DFT results

| compound | case | theory | remark | calculated post-reaction bandgap of the thin slab with surface states included and any volatile product desorbed [eV] | slab HOMO energy vs. vacuum after reaction (any gas-phase product removed) [eV] | E_LUMO − E_vac of the slab after reaction, with any gaseous byproduct removed [eV] |
|---|---|---|---|---|---|---|
| NH₂/NH-terminated β-Si₃N₄(0001) (6.0 and 6.0 nm⁻², respectively) | reaction N-H* + N-Ta(NH2)4* → (N)2Ta(NH2)3* + NH3 (condensation; following N-H* + TaCl5 → N-TaCl4* + HCl and then N-TaCl4* + NH3 → N-TaCl3(NH2)* + HCl and then N-TaCl3(NH2)* + NH3 → N-TaCl2(NH2)2* + HCl and then N-TaCl2(NH2)2* + NH3 → N-TaCl(NH2)3* + HCl and then N-TaCl(NH2)3* + NH3 → N-Ta(NH2)4* + HCl; the grafted Ta is bonded to one NH of the surface), cell area 1.50 nm² | HSE06-D3(BJ)//r2SCAN+rVV10 | may be largely strain | 4.21 | -5.10 | -0.89 |